* MnAuLi (space group I4mm), spins up-up-down: N12 magnetization M 0.40 μB/atom
* CoAgNi5 (space group R3m): PBEsol magnetization M 0.64 μB/atom
* Pt2PdMn3 (space group P3m1): r2SCAN+rVV10 (remark: not the ground state) magnetization M 2.15 μB/atom
* NdAgSeTe (space group R-3m): PBEsol magnetization M 0.75 μB/atom
* IrNi3Co6Al2 (space group P3m1), lattice parameters set to IrNi3Ag6Al2 values: AM05 magnetization M 1.02 μB/atom
* RbCrSe2O8 (space group P-3): LDA+U magnetization M 0.25 μB/atom
* Mn4CoPtNi4 (space group P4/m), +3% biaxial strain in (001), no Poisson relaxation: PBEsol (remark: not the ground state) magnetization M 1.70 μB/atom
* Ba2MnSe4 (space group I4/mmm): r2SCAN (remark: not the ground state) magnetization M 0.00 μB/atom